Calculated properties

With rev-vdW-DF2, we obtain for adsorbed SiN(CH3)2 on the Si-terminated (011) facet of PtSi (axes chosen so that b < a < c) a minimum bond length from adsorbed-species nitrogen to surface silicon of 1.86 Å, a nearest-neighbour distance from adsorbate Si to surface Si of 2.42 Å, a minimum bond length from adsorbed-species silicon to surface platinum of 2.50 Å, a C–N bond length in the adsorbate of 1.49 Å and a N–Si bond length in the adsorbate of 2.10 Å.
Calculations on LaNiSn (Pnma, orthorhombic) (crystal structure from r²SCAN, cell edges b, c, a in order of increasing length) with HSE06 + Boltzmann transport with a constant mean free path (remark: the same calculation in r2SCAN missed its lab check) yield a low-field ordinary Hall constant at 295 K for a field applied along the a direction (positive if hole-like) of 5.71 ×10⁻¹⁰ m³/C, a low-field Hall coefficient R0 for H ∥ b at T = 295 K of 4.85 ×10⁻¹⁰ m³/C, an initial slope dρ_H/dB of the ordinary Hall resistivity at 295 K for B ∥ c (negative if electron-like) of 0.046 ×10⁻¹⁰ m³/C and a 295 K ordinary Hall coeff. (low field, avg. over directions, − for electrons, + for holes) of 3.53 ×10⁻¹⁰ m³/C.
Calculations on lutetium-doped wurtzite Al0.83Sc0.17N (2.08% of cation sites) (0 GPa, Al39Sc8LuN48 quasirandom supercell, single configuration) with r2SCAN+rVV10 yield a mean basal-plane Born effective charge of Al (⊥ c) of 2.59 e, a mean Z*33 of Al (3 ∥ c) of 2.73 e, a mean basal-plane Born effective charge of Lu (⊥ c) of 2.82 e, a mean Z*33 of Lu (3 ∥ c) of 2.93 e, a mean basal-plane Born effective charge of Sc (⊥ c) of 2.97 e and a mean Z*33 of Sc (3 ∥ c) of 3.20 e.
With DFT-r2SCAN, we obtain for off-center N on W's site in W (Im-3m) (remark: not checked against measurements) a defect formation energy relative to the lowest-energy N site of 1.05 eV.
Calculations on In on Si's site next to In on Si's site in diamond cubic Si (Fd-3m) (charge -1, spin 1/2, about D3d symmetry, nucleus: Si with 4 Si at 2.34 to 2.37 Å, 3.71 Å from the atom with the most spin, mean of 6 alike) with DFT-HSE06 (remark: the isotropic part lacks core polarization) yield a ²⁹Si isotropic hyperfine coupling constant of -18.5 MHz and a silicon-29 dipolar hyperfine coupling constant (A∥ − A_iso)/2 of -2.92 MHz.
With DD-r2SCAN, we obtain for La_Zr in zircon (ZrSiO4) (lowest-energy configuration for each charge state) (remark: the supercell may bias an open shell's anisotropy; not checked against measurements) a lowest eigenvalue of the elastic dipole tensor in charge state 0 (positive for lattice expansion) of 24.5 eV, an intermediate principal elastic dipole component, charge 0 (sign convention: positive = expansive) of 26.9 eV and a largest principal value of the elastic dipole tensor in charge state 0 (positive for lattice expansion) of 32.2 eV.
With rev-vdW-DF2//r2SCAN+rVV10, we obtain for the reaction MoCl5 → MoCl4* + Cl* at a full inhibitor layer of acetylacetone (enol) (bound by Hacac + OH* → C5H7O2* + H2O; 2.8 per nm²), less one molecule per cell, on wurtzite CoO(0001) with 5.7 bridging OH per nm² (a model of cobalt's native oxide) (1.40 nm² cell) (remark: not checked against measurements; a product has no bond to the surface, and might desorb; a surface atom is drawn up, over an unknown barrier; this method nearly closes the oxide's gap) a final-state energy with products adsorbed, relative to reactants at infinite separation of -3.30 eV.
Calculations on 3C-SiC (F-43m) containing 3.0×10²¹ cm⁻³ of substitutional Ga_Si (6.25% of the Si sublattice) (neutral dopants in a periodic supercell, undoped r2SCAN lattice parameters) with DFT-r2SCAN (remark: not checked against measurements) yield a change in Fermi level penetration into the valence band caused by the spin–orbit interaction (undoped host, rigid-band model, matched hole concentration) of 0.005 eV.
With PBEsol + non-self-consistent spin-orbit coupling on rescaled r2SCAN geometries, we obtain for a free-standing 2.37 nm thick (100) film of Mo (Im-3m) (15 atomic layers, 300 K, current along [011]) (remark: not checked against measurements) a ballistic conductance per unit width for a Fermi level shift of -0.2 eV of 23.3 G₀/nm, a ballistic conductance per unit width for a Fermi level shift of -0.1 eV of 22.5 G₀/nm, a ballistic conductance per unit width for a Fermi level shift of +0.1 eV of 25.5 G₀/nm and a ballistic conductance per unit width for a Fermi level shift of +0.2 eV of 27.8 G₀/nm.
Calculations on the gas-phase reaction InCl2(NHMe) → InCl2 + NHMe with PBE0-D3(BJ) (remark: not checked against measurements) yield a bond dissociation enthalpy at 298 K of 240.0 kJ/mol and a ΔS_rxn at 298 K and 1 bar of 168 J/(mol K).
Calculations on the N_O-Cu_Zn complex in wurtzite ZnO (charge +2, spin 1, about Cs symmetry, nucleus: Cu with 2 O at 1.85 Å and 1 N at 1.87 Å, part of the defect, 1.87 Å from the atom with the most spin) with DD-PBE0 on HSE06 geometries (remark: not checked against measurements) yield a ⁶³Cu quadrupole coupling constant CQ of -35.1 MHz.
With r2SCAN with HSE06 band edges, we obtain for Al_i in wurtzite GaN (remark: a lower state may be missing) a ZPL energy for hole capture by the +1 charge state of 2.28 eV, a Franck–Condon relaxation energy on hole trapping by the +1 charge state of 1.44 eV, a mean phonon energy of the q → q + 1 hole-capture transition with q = +1 of 39 meV, a classical activation energy for non-radiative capture of a hole by the defect with charge +1 of 0.12 eV and a luminescence band width at 300 K for capture of a hole by the defect with charge +1 of 0.70 eV.
Calculations on the reaction MoCl5 → MoCl4* + Cl* at a full inhibitor layer of 3-hexyne (bound by hexyne + H* → C6H11*; 2.5 per nm²) on a-HfO2 with an OH site density of 6.7 sites/nm² (1.19 nm² supercell) with r2SCAN+rVV10 (remark: an unconfirmed saddle; includes a rearrangement of the surface; one patch of a glass that a learned potential made) yield a Bader charge of the reacting Hf atom at the transition state of 2.69 e, a Bader charge of the reacting O atom at the transition state of -1.33 e, a Bader charge of the reacting Mo atom at the transition state of 1.88 e and a Bader charge of the reacting Cl atom at the transition state of -0.57 e.
Calculations on the gas-phase reaction LaBr3 + NH3 → LaBr2(NH2) + HBr with ωB97M-V//PBE0-D3(BJ) (remark: not checked against measurements) yield a reaction enthalpy at 298 K of 117.3 kJ/mol, a ΔG_rxn at 298 K and 1 bar of 114 kJ/mol, a ΔG_rxn at 500 K and 1 bar of 110 kJ/mol and a ΔG_rxn at 700 K and 1 bar of 106 kJ/mol.
Calculations on the bimolecular oxidative-addition reaction between IrCl3(g) and HCl(g) producing IrHCl4(g) with ωB97M-V//ωB97X-D3(BJ) (remark: this method missed its lab check on transition metals' reaction enthalpies; strong spin-orbit coupling is left out) yield an enthalpy of reaction at 298 K of -8.3 kJ/mol, a Gibbs free energy change for the reaction at 100 °C and 1 bar of 47.7 kJ/mol, a Gibbs free energy change for the reaction at 200 °C and 1 bar of 62.6 kJ/mol, a Gibbs free energy change for the reaction at 300 °C and 1 bar of 77.3 kJ/mol and a Gibbs free energy change for the reaction at 400 °C and 1 bar of 91.9 kJ/mol.
With DFT (LDA), we obtain for polar orthorhombic (Pca21) ZrO2 with Ce on 6.25% of the cation sites (single-domain (111) epitaxial film at +1% in-plane biaxial strain, single Zr30Ce2O64 SQS, 1 ∥ long axis, 3 ∥ polarization defined relative to the fluorite phase) (remark: not checked against measurements) an elastic modulus C44 of 81 GPa, an elastic modulus C55 of 80 GPa and an elastic modulus C66 of 116 GPa.
Calculations on the gas-phase dissociative ionization e⁻ + NHSiMe3 → SiMe3⁺ + NH + 2 e⁻ (parent molecule: trimethylsilylaminyl radical) with ωB97M-V//ωB97X-D3(BJ) (remark: not checked against measurements) yield a thermochemical threshold at 0 K of 10.06 eV.
Calculations on the 6 Ga atoms in amorphous 10:1:1 indium-gallium-zinc oxide (defect-free quenched configuration #4) with DFT-r2SCAN (remark: not checked against measurements; a learned potential made the glass) yield an average initial-state chemical shift in Ga 1s binding energy for the 5 sites that are 4-fold coordinated by oxygen, referenced to the mean over all gallium sites of -0.01 eV.
Calculations on Al_Ti in rutile TiO2 (charge 0, spin 1/2, about C1 symmetry, nucleus: Ti with 6 O at 1.84 to 2.17 Å, 2.17 Å from the atom with the most spin) with DFT-HSE06 yield a l = 1 component of the spin population in the atom's PAW sphere of -0.003 electrons and a d contribution to the site's PAW-sphere spin magnetisation of -0.017 electrons.
With ωB97M-V//ωB97X-D3(BJ), we obtain for the gas-phase dissociation AlBr3(OMe2)⁻ (in loosely held pieces) → AlBr3⁻ + Me2O (remark: not checked against measurements) a dissociation energy (T = 0 K) of 0.20 eV.
With DFT-r2SCAN, we obtain for potarite (PdHg) (P4/mmm) (r2SCAN structure) a mean Fermi velocity vF of 11.4 ×10⁵ m/s.
Calculations on a C atom (in CH3; bonded to 3 H, and to Al of the surface) of reacted AlMe2Cl (split into CH3AlCl (on Al and N) and CH3 (on Al)) on bare AlN(10-10) (coverage 1.08 per nm²) with HSE06 ΔSCF on r2SCAN+rVV10 geometries (remark: not checked against measurements; other products may be lower) yield a C 1s core-level shift with respect to C bound to 3 H and Al in gaseous dimethylaluminum chloride of -2.47 eV.
Calculations on the dissociation of [Mg(H2PO4)(H2O)5]⁺ into [Mg(HPO4)(H2O)5] and H⁺ in aqueous solution (ligand, in any protonation state: phosphate) with ωB97M-V/SMD//B3LYP-D4 with 12 explicit outer waters (remark: this method missed its lab check; the method's mean absolute error on like measurements is 1.6 log units) yield a pKa value at 25 °C of 3.5 and a ΔrG° at 25 °C of 19.8 kJ/mol.
With r2SCAN+rVV10//rev-vdW-DF2, we obtain for the CH2CHCCH adsorbate on Ru(10-11) (remark: the same calculation in rev-vdW-DF2 missed its lab check) a binding energy to the surface (negative if bound) of -4.65 eV and a formation energy with CH4(g) and H2(g) as reference states of 2.98 eV.